C6H2F4 (space group P21/c) by the Bethe-Salpeter equation for an X-ray absorption spectrum (on r2SCAN's bands) (remark: at one of C's 6 sites) → Bethe–Salpeter C 1s photoabsorption cross section at the lowest-energy peak 4.40 Mb
Lu2CI2 (space group R-3m) by the Bethe-Salpeter equation for an X-ray absorption spectrum (on r2SCAN's bands) → Bethe–Salpeter C 1s photoabsorption cross section at the lowest-energy peak 0.80 Mb